DFT results

A Zn atom (bonded to 4 O; 3.27 Å from the defect) at an O vacancy (charge +2; the missing O was bonded to 1 In and 2 Ga; nearest metals In at 2.5 Å, Ga at 2.6 Å, Ga at 2.8 Å, Zn at 3.3 Å and Zn at 3.3 Å) in reduced-density amorphous InGaZnO₄ (ρ = 4.75 g cm⁻³) was studied in DFT-r2SCAN (remark: not checked against measurements; a learned potential made the glass; without the cell's charged background, about 0.2 eV higher per unit of positive charge; with the core hole its sign may differ), where its initial-state zinc 1s core-electron binding energy minus its mean value in the film without defects equals 0.40 eV and its initial-state Zn 1s core-level binding energy shift relative to the same atom in the defect-free structure equals 0.32 eV.